With r2SCAN, we obtain for Mg2CdN2 (space group I4/mmm) (remark: doubtful) a mean distance from the Cd site to its 2 nearest neighbours of 2.065 Å.